PBE predicts that B1 Gd1 Os2 Si2 [P4/mmm] has a magnetic moment per atom of 0.0 Bohr magnetons per atom. r2SCAN predicts that La1 Rh3 Si2 [Imma] has a magnetic moment per atom of 0.0 Bohr magnetons per atom. r2SCAN+rVV10 gives As1 Co1 S3 [Pnma] a magnetic moment per atom of 0.0 Bohr magnetons per atom. r2SCAN gives Fe1 Li1 Pt2 [I4/mmm] a magnetic moment per atom of 1.0 Bohr magnetons per atom. r2SCAN gives B1 ZnSe a magnetic moment per atom of 0.0 Bohr magnetons per atom. r2SCAN+rVV10 predicts that Cl3 Cs1 Cu1 [P-3] has a magnetic moment per atom of 0.0 Bohr magnetons per atom. r2SCAN gives CuMn2Se4 [Fd-3m] a magnetic moment per atom of 1.0 Bohr magnetons per atom. r2SCAN gives Cs1 Fr1 Se2 [P-62m] a magnetic moment per atom of 0.0 Bohr magnetons per atom. r2SCAN+U+rVV10 gives Cl6 Co1 K2 Ni1 [P4/mmm] a magnetic moment per atom of 0.0 Bohr magnetons per atom. HSEsol predicts that Cu2 La1 Te4 Y1 [C2/m] has a magnetic moment per atom of 0.0 Bohr magnetons per atom. r2SCAN gives Be5 Ge1 N2 O4 [P-4m2] a magnetic moment per atom of 0.0 Bohr magnetons per atom. r2SCAN+rVV10 gives Au1 Cl2 Cs1 [I4/mcm] a magnetic moment per atom of 0.0 Bohr magnetons per atom. r2SCAN predicts that N4 Th1 U3 [P4/mmm] has a magnetic moment per atom of 0.0 Bohr magnetons per atom. r2SCAN predicts that F6 Lu1 Rb1 Yb1 [P3m1] has a magnetic moment per atom of 0.0 Bohr magnetons per atom. r2SCAN+rVV10 gives Ag1 F6 Sb1 [R-3] a magnetic moment per atom of 0.0 Bohr magnetons per atom. r2SCAN gives L21 LaAg2In a magnetic moment per atom of 0.0 Bohr magnetons per atom. optB86b-vdW predicts that Br4 In1 La1 [P2/c] has a magnetic moment per atom of 0.0 Bohr magnetons per atom. r2SCAN predicts that Al1 Ca2 Ir3 [R-3m] has a magnetic moment per atom of 0.0 Bohr magnetons per atom. r2SCAN gives Ga1 Mn1 Ni4 [Cmcm] a magnetic moment per atom of 0.9 Bohr magnetons per atom. r2SCAN predicts that Li2GeAs [P-3m1] has a magnetic moment per atom of 0.0 Bohr magnetons per atom. r2SCAN+rVV10 gives RbCrCl3 [P21/c] a magnetic moment per atom of 0.0 Bohr magnetons per atom. r2SCAN gives Si2 U3 [P4/mbm] a magnetic moment per atom of 0.0 Bohr magnetons per atom. r2SCAN predicts that Be1 N3 Y1 Zr1 [Cmcm] has a magnetic moment per atom of 0.0 Bohr magnetons per atom. r2SCAN+rVV10 predicts that As1 Cd1 Tl1 [Pnma] has a magnetic moment per atom of 0.0 Bohr magnetons per atom. r2SCAN predicts that SrPd2O4 [I41/a] has a magnetic moment per atom of 0.3 Bohr magnetons per atom. r2SCAN gives Nb1 S5 Ti4 [P-6m2] a magnetic moment per atom of 0.0 Bohr magnetons per atom. r2SCAN+D4 predicts that As5S6Cl7 [P1] has a magnetic moment per atom of 0.0 Bohr magnetons per atom. r2SCAN predicts that Be1 Ge1 Li2 O4 [Pmn21] has a magnetic moment per atom of 0.0 Bohr magnetons per atom. r2SCAN predicts that As2 Mn2 O2 Sr2 Zn1 [I4/mmm] has a magnetic moment per atom of 0.0 Bohr magnetons per atom. r2SCAN predicts that Ba1 Mn2 O6 Sb1 [P1] has a magnetic moment per atom of 0.1 Bohr magnetons per atom. PBE predicts that YbNi3Si2 [P6/mmm] has a magnetic moment per atom of 0.0 Bohr magnetons per atom. r2SCAN gives C5 Ti1 W4 [R3m] a magnetic moment per atom of 0.0 Bohr magnetons per atom.